{"formula": "non-crystalline In-Ga oxide of metal composition In:Ga = 2:1", "case": "O atom (bonded to 3 In; 3.51 Å from the defect) at an O vacancy (charge +2; the missing O was bonded to 2 In and 1 Ga; nearest metals Ga at 2.1 Å, In at 2.3 Å, In at 2.4 Å, In at 3.4 Å and In at 3.6 Å)", "xc": "LAK on r2SCAN geometries", "remark": "such values missed their lab check; a learned potential made the glass", "quadrupole coupling C_Q of ¹⁷O [MHz]": 4.12}
{"formula": "amorphous In-Zn oxide (In:Zn = 1:2)", "case": "O atom (bonded to 2 In and 1 Zn at 2.02 to 2.20 Å), defect-free, quenched sample 7", "xc": "r²SCAN", "remark": "such values missed their lab check; a learned potential made the glass", "quadrupole coupling C_Q of ¹⁷O [MHz]": 3.34, "field-gradient asymmetry η": 0.69}
{"formula": "non-crystalline In-Ga oxide of metal composition In:Ga = 1:2", "case": "O atom (bonded to 2 In and 1 Ga; 3.34 Å from the defect) at an O vacancy (charge 0; the missing O was bonded to 2 In and 2 Ga; nearest metals Ga at 1.5 Å, In at 1.8 Å, In at 2.2 Å, Ga at 2.5 Å and Ga at 3.7 Å)", "xc": "HSE06 on r2SCAN geometries", "remark": "such values missed their lab check; a learned potential made the glass", "quadrupole coupling C_Q of ¹⁷O [MHz]": 4.97}
{"formula": "Ga2O3 in the amorphous phase", "case": "O atom (bonded to 4 Ga; 2.42 Å from the defect) at interstitial H (charge -1; as a hydroxyl; nearest metals Ga at 2.3 Å, Ga at 2.5 Å, Ga at 2.7 Å, Ga at 2.8 Å and Ga at 3.0 Å)", "xc": "r²SCAN", "remark": "such values missed their lab check; a learned potential made the glass; metals trap two of the electrons; includes a lasting rearrangement of the glass", "quadrupole coupling C_Q of ¹⁷O [MHz]": 1.87, "field-gradient asymmetry η": 0.55}
{"formula": "a-InGaZnO (In:Ga:Zn = 2:3:1)", "case": "O atom (bonded to 2 In and 1 Ga at 1.84 to 2.12 Å), defect-free, quenched sample 7", "xc": "HSE06 on r2SCAN geometries", "remark": "such values missed their lab check; a learned potential made the glass", "quadrupole coupling C_Q of ¹⁷O [MHz]": 5.08}
{"formula": "a-InGaZnO (In:Ga:Zn = 3:2:1)", "case": "O atom (bonded to 2 In and 2 Zn at 1.91 to 2.28 Å), defect-free, quenched sample 5", "xc": "HSE06 on r2SCAN geometries", "remark": "such values missed their lab check; a learned potential made the glass", "quadrupole coupling C_Q of ¹⁷O [MHz]": 3.04}
{"formula": "amorphous Ga-Zn oxide (Ga:Zn = 1:1)", "case": "O atom (bonded to 2 Ga and 2 Zn; 2.74 Å from the defect) at an O vacancy holding two H (charge 0; as two H on metals; the missing O was bonded to 2 Ga and 1 Zn; nearest metals Ga at 1.8 Å, Ga at 2.1 Å, Zn at 2.1 Å, Ga at 3.5 Å and Zn at 3.7 Å)", "xc": "LAK on r2SCAN geometries", "remark": "such values missed their lab check; a learned potential made the glass", "quadrupole coupling C_Q of ¹⁷O [MHz]": 2.46}
{"formula": "amorphous In-Ga oxide (In:Ga = 1:5)", "case": "O atom (bonded to 1 In and 2 Ga; 2.85 Å from the defect) at an O vacancy (charge 0; the missing O was bonded to 1 In and 2 Ga; nearest metals Ga at 1.5 Å, In at 1.8 Å, Ga at 2.3 Å, Ga at 3.2 Å and Ga at 3.4 Å)", "xc": "HSE06 on r2SCAN geometries", "remark": "such values missed their lab check; a learned potential made the glass", "quadrupole coupling C_Q of ¹⁷O [MHz]": 6.23}
{"formula": "non-crystalline Ga-Zn oxide of metal composition Ga:Zn = 2:1", "case": "O atom (bonded to 2 Ga and 1 Zn; 3.55 Å from the defect) at interstitial H (charge -1; as a hydroxyl; nearest metals Zn at 2.3 Å, Ga at 2.4 Å, Ga at 2.5 Å, Ga at 2.7 Å and Ga at 2.8 Å)", "xc": "LAK on r2SCAN geometries", "remark": "such values missed their lab check; a learned potential made the glass; metals trap two of the electrons; includes a lasting rearrangement of the glass", "quadrupole coupling C_Q of ¹⁷O [MHz]": 3.53}
{"formula": "a-InGaZnO4 (low density, 5.24 g/cc)", "case": "O atom (bonded to 2 In and 1 Ga; 2.60 Å from the defect) at an O vacancy with one H 2.5 Å away (charge -1; as H on metal; the missing O was bonded to 1 In and 2 Zn; the metals nearest to the vacant site are Zn at 1.2 Å, In at 1.9 Å, Zn at 2.8 Å, Ga at 3.1 Å and Ga at 3.4 Å)", "xc": "HSE06 on r2SCAN geometries", "remark": "such values missed their lab check; a learned potential made the glass; metals trap two of the electrons, and in HSE06 such forms are almost never as stable as charge +1", "quadrupole coupling C_Q of ¹⁷O [MHz]": 4.16}
{"formula": "non-crystalline Ga-Zn oxide of metal composition Ga:Zn = 5:1", "case": "O atom (bonded to 2 Ga and 1 Zn at 1.83 to 1.94 Å), defect-free, quenched sample 3", "xc": "r²SCAN", "remark": "such values missed their lab check; a learned potential made the glass", "quadrupole coupling C_Q of ¹⁷O [MHz]": 5.65, "field-gradient asymmetry η": 0.36}
{"formula": "amorphous In-Ga-Zn oxide (In:Ga:Zn = 1:4:1)", "case": "O atom (bonded to 2 In and 2 Ga; 3.51 Å from the defect) at interstitial H (charge -1; as a hydroxyl; nearest metals Ga at 2.3 Å, Ga at 2.5 Å, Ga at 2.5 Å, Ga at 2.6 Å and Ga at 2.7 Å)", "xc": "LAK on r2SCAN geometries", "remark": "such values missed their lab check; a learned potential made the glass; it may ionize in a larger cell; metals trap two of the electrons, and in HSE06 such forms are almost never as stable as charge +1", "quadrupole coupling C_Q of ¹⁷O [MHz]": -1.36}
{"formula": "non-crystalline In-Zn oxide of metal composition In:Zn = 2:1", "case": "O atom (bonded to 3 In and 1 Zn; 3.15 Å from the defect) at an O vacancy (charge 0; the missing O was bonded to 3 In and 1 Zn; nearest metals In at 1.6 Å, In at 2.1 Å, In at 2.4 Å, Zn at 2.7 Å and In at 3.7 Å)", "xc": "LAK on r2SCAN geometries", "remark": "such values missed their lab check; a learned potential made the glass; it may ionize in a larger cell; the sign means little, as η is near 1", "quadrupole coupling C_Q of ¹⁷O [MHz]": -2.26}
{"formula": "non-crystalline In-Ga oxide of metal composition In:Ga = 3:1", "case": "O atom (bonded to 3 In; to 4 In without the defect; 2.81 Å from the defect) at an O vacancy holding one H (charge -1; as H on metal; the missing O was bonded to 4 In; nearest metals In at 2.0 Å, In at 2.3 Å, In at 2.3 Å, In at 2.3 Å and In at 3.6 Å)", "xc": "LAK on r2SCAN geometries", "remark": "such values missed their lab check; a learned potential made the glass; it may ionize in a larger cell; metals trap two of the electrons, and in HSE06 such forms are almost never as stable as charge +1", "quadrupole coupling C_Q of ¹⁷O [MHz]": 2.85}
{"formula": "non-crystalline In-Zn oxide of metal composition In:Zn = 5:1", "case": "O atom (bonded to 3 In; 2.80 Å from the defect) at an O vacancy holding one H (charge +1; as H on metal; the missing O was bonded to 4 In; nearest metals In at 2.1 Å, In at 2.2 Å, In at 2.2 Å, In at 2.4 Å and In at 3.8 Å)", "xc": "r²SCAN", "remark": "such values missed their lab check; a learned potential made the glass; includes a lasting rearrangement of the glass", "quadrupole coupling C_Q of ¹⁷O [MHz]": 6.19, "field-gradient asymmetry η": 0.30}